First-principles data

PET-OMat-S (machine-learned potential) run on Ru3CrNb2 (R-3m, #166) finished: K0 = 231 GPa
rVV10 run on CdI2-type SiS2 (P-3m1) finished: K0 = 46 GPa